Task: estimate the DFT (PBE) result for CaCu2O2 (I41/amd).
Answer: heat of formation -1.4 eV/atom